First-principles data

monoclinic ordered Hf₀.₅Ti₀.₅Si₂ (P2₁/m) by DFT-PBEsol => average bond length from Ti to its 10 closest atoms 2.689 Å